BLYP predicts that tetragonal YNiAl₅ in P4/mmm has a density of states within about 0.2 eV of the Fermi level of 0.370 states/eV per atom.
r2SCAN-L gives trigonal Zr₂Ru₃Sn in P3̄m1 (remark: doubtful: it includes the strain energy of another functional's geometry) a formation energy of -0.63 eV/atom.
r²SCAN gives half-Heusler ScPtSn a formation energy of -1.12 eV/atom.
mTASK gives tetragonal Mg₂PbSiP₄ in I4̄ a theoretical smallest direct gap of 2.172 eV.
HSE06 predicts that tetragonal Zr₄CdGa in I422 (uniaxial strain ∥ [110]: -2%) (remark: without LO-TO splitting) has a highest zone-center phonon of 257 cm-1.
r²SCAN gives orthorhombic VMo in Imma a density of 8.495 g/cm³, a mean distance to the nearest neighbour of 2.625 Å, a lattice constant a of 3.067 Å, a lattice constant b of 4.260 Å, a lattice constant c of 8.790 Å and a mean distance from the V site to its 14 nearest neighbours of 2.829 Å.
GGA-PBEsol predicts that tetragonal Ti₂Ag₄Ni₂B in I4/mmm (remark: without LO-TO splitting) has a highest zone-center phonon of 652 cm-1.
r²SCAN predicts that orthorhombic Li₂GeTe₃ in Imm2 has a lowest optical phonon at the zone centre (negative if imaginary) of 26.28 cm⁻¹.